1. Hg3Se2Te (#25), neutral Se vacancy (site 2 of 3), 24-atom cell, from the pure elements: r2SCAN+SOC formation energy 1.45 eV
2. CuF6LiSr (#149), Br at the F position, 1 in 18: HSE lattice constant a 5.218 Å, lattice constant c 5.298 Å, mean distance from the doped site to its 2 nearest neighbours 2.508 Å, change in volume per atom 4.681 %
3. Cl3INV, S at the Cl position (site 3 of 3) in a sheet, 5.56% S: r²SCAN (remark: doubtful) ionization potential 6.83 eV
4. As2AuLaZn(11-20) surface (#156), 8.6 Å film: r2SCAN+SOC ionization potential 3.96 eV
5. AuRuTa(110) surface (#107), 7.0 Å film: HSEsol computed band gap 0.00 eV
6. Mn2NbZr (#123): GGA-PBEsol formation energy -0.12 eV per atom
7. AgW (#67): r²SCAN lattice constant a 3.154 Å, lattice constant b 4.472 Å, lattice constant c 9.372 Å, density 14.66 g/cm³, mean distance to the nearest neighbour 2.713 Å, shortest distance between two atoms 2.690 Å
8. BS5Y6 (#12), neutral S vacancy (site 1 of 3), 36-atom cell: r²SCAN mean outward shift of the defect site's first shell of neighbours -0.001 Å, largest shift of a host atom 0.030 Å
9. GaMo6Pt (#200), neutral Ga-on-Mo antisite defect, 32-atom cell, from the pure elements: PET-MAD-S 1.6 (machine-learned potential) formation energy 0.71 eV
10. Cu2MoSe4 (#121), neutral Mo vacancy, 35-atom cell: r2SCAN+rVV10 mean outward shift of the defect site's first shell of neighbours -0.481 Å, largest shift of a host atom 0.733 Å
11. wolframite-type indium orthovanadate, Hg at the In position, 1 in 4: SOGGA11 (remark: doubtful: the moment doesn't fit the electron count, so bands are partly filled on this k-mesh) net spin moment of the cell 0.722 μB, largest spin moment on one atom 0.083 μB
12. Sc5ZrRh6 (Cmmm), (010) surface, 20.2 Å film: HSE computed band gap 0.00 eV